[LDA] V8Ga4B3C in R3m (remark: doubtful: it includes the strain energy of another functional's geometry): energy of mixing from V2GaC and V2GaB in the R3m structure = -8.151 meV/atom
[TPSS] V4Ga2BC in Pm (remark: doubtful: it includes the strain energy of another functional's geometry): energy of mixing from V2GaC and V2GaB in the R3m structure = -9.651 meV/atom